We ran r²SCAN on SnOs5Hf4 (R-3m) (ISPIN = 1) and found that its enthalpy of formation is -0.6 eV per atom.
We ran HSEsol on CdLaCsTe3 (Cmcm) and found that its enthalpy of formation is -1.3 eV per atom.
We ran r²SCAN+rVV10 on Cs2TlAsI6 (Fm-3m) and found that its enthalpy of formation is -0.9 eV per atom.
Experiment gives TaC (Fm-3m) a formation enthalpy of -143.6 kJ/mol (298 K). When WC-type tantalum monocarbide (P-6m2) is calculated with r²SCAN, the enthalpy of formation is -0.3 eV per atom.
When Co4LuB (P6/mmm) is calculated with PBE, the enthalpy of formation is -0.3 eV per atom.
We ran r²SCAN+U on NiCs3GeO5 (Cc) and found that its enthalpy of formation is -1.6 eV per atom.
When Fe2Li3O5 (C2/m) is calculated with r²SCAN+U, the enthalpy of formation is -1.9 eV per atom.
We ran r²SCAN on VNi3Be4 (P4/mmm) and found that its enthalpy of formation is -0.3 eV per atom.
We ran r²SCAN on AgNa5As2 (Pmmn) and found that its enthalpy of formation is -0.5 eV per atom.
When VAgF6 (R-3) is calculated with r²SCAN, the enthalpy of formation is -2.6 eV per atom.
We ran r²SCAN on O3-lithium chromium oxide and found that its enthalpy of formation is -2.4 eV per atom.
When NiLaSb2 (P4/nmm) is calculated with r²SCAN+rVV10, the enthalpy of formation is -0.9 eV per atom.